First-principles data

r²SCAN gives BeMo2O4 (Fd-3m) an enthalpy of formation of -2.11 eV per atom.
r2SCAN+U gives CrVO3 (R-3) an enthalpy of formation of -2.44 eV per atom.